{"formula": "monoclinic Ag₂CdSiSe₂Te₂", "sg": "C2", "xc": "PBEsol0", "bulk modulus [GPa]": 52}
{"formula": "tetragonal La₃Ni₂Au", "sg": "P4/mmm", "xc": "HSE06", "bulk modulus [GPa]": 66}
{"formula": "cubic Sc₄N₃", "sg": "Pm3̄m", "xc": "PET-MAD-S 1.6 (machine-learned potential)", "bulk modulus [GPa]": 170}
{"formula": "Lu2AsTe", "sg": "R-3m", "xc": "PBEsol", "bulk modulus [GPa]": 78}
{"formula": "hexagonal PtAg", "sg": "P6̄m2", "xc": "PET-OMAD-S (machine-learned potential)", "bulk modulus [GPa]": 180}
{"formula": "monoclinic Co₃Ni₅", "sg": "P2/m", "xc": "PBEsol", "bulk modulus [GPa]": 236}
{"formula": "cubic AgInC₄N₄", "sg": "P4̄3m", "xc": "PBEsol", "bulk modulus [GPa]": 33}
{"formula": "cubic BaPbMo₂O₆", "sg": "Fm3̄m", "xc": "LDA", "bulk modulus [GPa]": 220}
{"formula": "monoclinic KNaYScSe₄", "sg": "P2/m", "xc": "PET-OMAD-S (machine-learned potential)", "bulk modulus [GPa]": 41}
{"formula": "In3Al4As7", "sg": "R3m", "xc": "PET-OMAD-S (machine-learned potential)", "bulk modulus [GPa]": 61}
{"formula": "Cd3ZnS3Te", "sg": "R3m", "xc": "PBEsol", "bulk modulus [GPa]": 58}
{"formula": "monoclinic MgZn₅S₂Se₄", "sg": "Cm", "xc": "MACE-MPA-0 (machine-learned potential)", "bulk modulus [GPa]": 59}
{"formula": "BaPtTe", "sg": "I41md", "xc": "HSE06", "bulk modulus [GPa]": 65}
{"formula": "HgZn4S5", "sg": "I-4", "xc": "PBEsol", "bulk modulus [GPa]": 75}
{"formula": "tetragonal ZnHg₂Te₃", "sg": "I4̄m2", "xc": "Stillinger-Weber (force field)", "bulk modulus [GPa]": 46}
{"formula": "tetragonal Cu₂ZnI₄", "sg": "P4̄2m", "xc": "PET-OMat-S+D3(BJ) (machine-learned potential)", "bulk modulus [GPa]": 30}
{"formula": "tetragonal AuCu₂AsTe₄", "sg": "I4̄2m", "xc": "PET-OMat-S (machine-learned potential)", "bulk modulus [GPa]": 51}
{"formula": "Mg2In3", "sg": "R-3m", "xc": "HISS", "bulk modulus [GPa]": 45}
{"formula": "tetragonal MgCd₄S₅", "sg": "I4̄m2", "xc": "r2SCAN", "bulk modulus [GPa]": 61}
{"formula": "Fe2CoGe", "sg": "F-43m", "xc": "PBEsol", "bulk modulus [GPa]": 226}
{"formula": "LaPtZn", "sg": "P-6m2", "xc": "PET-OMAD-S (machine-learned potential)", "remark": "doubtful: it relaxed to a cell whose proportions differ from the given one's by over 8%", "bulk modulus [GPa]": 80}
{"formula": "cubic Ag₄I₃Cl", "sg": "Pm3̄m", "xc": "vdW-DF3-opt2", "bulk modulus [GPa]": 44}
{"formula": "orthorhombic IrNiCu₂", "sg": "Pmm2", "xc": "PET-OMat-S (machine-learned potential)", "bulk modulus [GPa]": 190}
{"formula": "orthorhombic BeZn₂S₃", "sg": "Imm2", "xc": "PBEsol", "bulk modulus [GPa]": 85}